{"formula": "Al8CuPtIr2", "sg": "#89", "case": "Pt_Ir⁰ center (next to 8 Al and 2 Cu), 24-atom cell, from the pure elements", "xc": "PET-MAD-S 1.6 (machine-learned potential)", "defect formation energy [eV]": 0.0}
{"formula": "Al7Ga5", "sg": "#12", "case": "Ga_Al⁰ center (next to 7 Al and 5 Ga), 36-atom cell, Al-rich", "xc": "r²SCAN", "defect formation energy [eV]": -0.1}
{"formula": "CuYSrS3", "sg": "#63", "case": "V_Y⁰ center, 36-atom cell, from the pure elements", "xc": "r2SCAN+D3(BJ)-ATM", "defect formation energy [eV]": 8.6}
{"formula": "ZnAgPd2", "sg": "#225", "case": "V_Zn⁰ center, 32-atom cell, from the pure elements", "xc": "vdW-DF2", "defect formation energy [eV]": 1.5}
{"formula": "Cu7Rh", "sg": "#225", "case": "V_Cu⁰ center (next to 10 Cu and 2 Rh), 32-atom cell, Rh-rich", "xc": "DFT-LDA", "remark": "doubtful: it includes the strain energy of another functional's geometry", "defect formation energy [eV]": 2.0}
{"formula": "ZrPd2Si2", "sg": "I4/mmm", "case": "neutral Si vacancy, 25-atom cell, from the pure elements", "xc": "MS-PBEl", "remark": "doubtful: it includes the strain energy of another functional's geometry", "defect formation energy [eV]": 2.1}
{"formula": "W3VTa2", "sg": "#123", "case": "neutral vanadium-on-Ta antisite, 24-atom cell, from the pure elements", "xc": "r2SCAN+rVV10", "defect formation energy [eV]": 0.2}
{"formula": "PdPt4FeP", "sg": "#123", "case": "O_i⁰ center, 28-atom cell, from the pure elements", "xc": "GAM", "remark": "not the ground state; doubtful: it includes the strain energy of another functional's geometry", "defect formation energy [eV]": 2.9}
{"formula": "InAlAsSb", "sg": "Pmmn", "case": "neutral Al-on-Sb antisite, 32-atom cell, from the pure elements", "xc": "DFT-LDA", "remark": "doubtful: it includes the strain energy of another functional's geometry", "defect formation energy [eV]": 0.3}
{"formula": "Cd2Zn4S3Te3", "sg": "P3m1", "case": "neutral S vacancy (next to 4 Zn), 48-atom cell, from the pure elements", "xc": "r2SCAN+D3(BJ)-ATM+SOC", "remark": "doubtful: it includes the strain energy of another functional's geometry", "defect formation energy [eV]": 3.7}
{"formula": "ordered La3SnTe1.5S0.5", "sg": "#2", "case": "V_La⁰ center (next to 3 Sn and 3 Te), 36-atom cell, from the pure elements", "xc": "HSE", "remark": "doubtful: it includes the strain energy of another functional's geometry", "defect formation energy [eV]": 4.0}
{"formula": "ordered Hf2Ga0.5Al0.5N", "sg": "#187", "case": "V_Al⁰ center, 32-atom cell, from the pure elements", "xc": "vdW-DF2", "remark": "doubtful: it includes the strain energy of another functional's geometry", "defect formation energy [eV]": 2.7}
{"formula": "FeMnGe", "sg": "#189", "case": "V_Ge⁰ center (next to 6 Fe and 3 Mn), 27-atom cell, from the pure elements", "xc": "AM05", "remark": "doubtful: it includes the strain energy of another functional's geometry", "defect formation energy [eV]": 2.0}
{"formula": "Zn4CdMgO6", "sg": "#6", "case": "V_O⁰ center (site 5 of 6), 24-atom cell, from the pure elements", "xc": "r2SCAN+D3(BJ)-ATM", "defect formation energy [eV]": 4.7}
{"formula": "ZrReS4", "case": "neutral Re-on-Zr antisite in a sheet, 36-atom cell, from the pure elements", "xc": "SevenNet-l3i5 (machine-learned potential)", "defect formation energy [eV]": 2.2}
{"formula": "Zr4N3", "sg": "#139", "case": "N_i⁰ center, 35-atom cell, N-rich", "xc": "OFR2", "remark": "doubtful: it includes the strain energy of another functional's geometry", "defect formation energy [eV]": -4.2}
{"formula": "FeCo3", "sg": "I4/mmm", "case": "neutral O interstitial, 32-atom cell, Co-rich", "xc": "HSE", "remark": "doubtful: it includes the strain energy of another functional's geometry", "defect formation energy [eV]": 0.0}
{"formula": "AgNi5Te8", "sg": "I-4m2", "case": "neutral Ag-on-Te antisite (next to 4 Ni), 28-atom cell, from the pure elements", "xc": "r2SCAN+SOC", "remark": "doubtful: it includes the strain energy of another functional's geometry", "defect formation energy [eV]": 1.5}
{"formula": "WAs2", "sg": "#12", "case": "Au_i⁰ center, 36-atom cell, W-rich", "xc": "r²SCAN", "defect formation energy [eV]": 4.9}
{"formula": "InCd2Sc3O8", "sg": "#8", "case": "V_O⁰ center (site 8 of 8), 28-atom cell, from the pure elements", "xc": "MS0", "remark": "doubtful: it includes the strain energy of another functional's geometry", "defect formation energy [eV]": 2.7}
{"formula": "Pd6ScMg", "sg": "#123", "case": "Mg_Sc⁰ center, 32-atom cell, from the pure elements", "xc": "HSE", "remark": "doubtful: it includes the strain energy of another functional's geometry", "defect formation energy [eV]": 1.8}
{"formula": "Al7Zn2Y3", "sg": "#166", "case": "Al_Zn⁰ center, 48-atom cell, from the pure elements", "xc": "PET-OMAD-S (machine-learned potential)", "defect formation energy [eV]": 0.4}
{"formula": "CoNi2CuAl4", "sg": "P4mm", "case": "neutral Al-on-Co antisite, 32-atom cell, from the pure elements", "xc": "GGA-PBEsol", "defect formation energy [eV]": 1.9}
{"formula": "RbTaSBr4", "sg": "C2", "case": "neutral Rb interstitial, 28-atom cell, from the pure elements", "xc": "optB88-vdW", "remark": "doubtful: it includes the strain energy of another functional's geometry", "defect formation energy [eV]": -0.9}